{"compound": "HCO on Rh(111) in the presence of preadsorbed acac (1.9 ligands/nm²)", "system": "1.57 nm² cell, acac: acetylacetonate", "method": "rev-vdW-DF2", "remark": "this method missed its lab check on clean surfaces; an adsorbed state may be short-lived; the clean surface's cell may differ in width", "coverage-induced change in adsorption energy from the clean surface (positive if weaker) [eV]": 0.06}
{"compound": "TaI5 adsorbed on Al-terminated Al3Ta(110) precovered with 17.2 H per nm²", "system": "1.4 nm² cell", "method": "RPBE//rev-vdW-DF2", "remark": "the same calculation in rev-vdW-DF2 missed its lab check on clean surfaces; the surface itself rearranges; it may split as it lands; an adsorbed state may be short-lived; the search may have missed a lower arrangement of the layer; may include a further rebuilding of the surface; it binds differently on the clean surface", "coverage-induced change in adsorption energy from the clean surface (positive if weaker) [eV]": 0.79}
{"compound": "COOH adsorbed on the (0001) surface of ruthenium precovered with 1.3 cod per nm²", "system": "1.59 nm² cell, cod: 1,5-cyclooctadiene", "method": "r²SCAN+rVV10//rev-vdW-DF2", "remark": "the same calculation in rev-vdW-DF2 missed its lab check on clean surfaces; the clean surface's cell may differ in width", "coverage-induced change in adsorption energy from the clean surface (positive if weaker) [eV]": -0.14}
{"compound": "Al(CH3CH(CH2)CH3)3 adsorbed on Al/Sc-terminated Al3Sc(111) precovered with 5.4 I per nm²", "system": "slab cell with a surface area of 2.03 nm²", "method": "r²SCAN+rVV10//rev-vdW-DF2", "remark": "the same calculation in rev-vdW-DF2 missed its lab check on clean surfaces; it binds differently on the clean surface", "coverage-induced change in adsorption energy from the clean surface (positive if weaker) [eV]": 0.78}
{"compound": "SiCl₄ on Si-terminated tetragonal WSi₂(112) with 18.5 preadsorbed W atoms per nm²", "system": "slab cell with a surface area of 1.24 nm²", "method": "RPBE//rev-vdW-DF2", "remark": "the same calculation in rev-vdW-DF2 missed its lab check on clean surfaces; an adsorbed state may be short-lived; it may split as it lands; the layer is metastable; it binds differently on the clean surface", "coverage-induced change in adsorption energy from the clean surface (positive if weaker) [eV]": -0.64}
{"compound": "Al(CH₃)₂Cl adsorbed on the Cl-precovered (6.6 nm⁻²), Al/Co-terminated CoAl(110) surface", "system": "slab cell with a surface area of 0.91 nm²", "method": "rev-vdW-DF2", "remark": "this method missed its lab check on clean surfaces; an adsorbed state may be short-lived; it may split as it lands; it binds differently on the clean surface", "coverage-induced change in adsorption energy from the clean surface (positive if weaker) [eV]": 1.24}
{"compound": "Si₂H₆ on Si-terminated Mo₃Si(110) with 7.4 Br atoms per nm² preadsorbed", "system": "slab cell with a surface area of 1.35 nm²", "method": "r²SCAN+rVV10//rev-vdW-DF2", "remark": "the same calculation in rev-vdW-DF2 missed its lab check on clean surfaces; an adsorbate has partly split; it binds differently on the clean surface", "coverage-induced change in adsorption energy from the clean surface (positive if weaker) [eV]": 1.55}
{"compound": "SiH₃N(CH₃)₂* on Si-terminated IrSi(011) (b < a < c) at a preadsorbed Cl coverage of 7.6 nm⁻²", "system": "slab cell with a surface area of 1.57 nm²", "method": "RPBE//rev-vdW-DF2", "remark": "the same calculation in rev-vdW-DF2 missed its lab check on clean surfaces; it may split as it lands; a pose with a barely broken bond is lower; an adsorbed state may be short-lived; it binds differently on the clean surface", "coverage-induced change in adsorption energy from the clean surface (positive if weaker) [eV]": 0.52}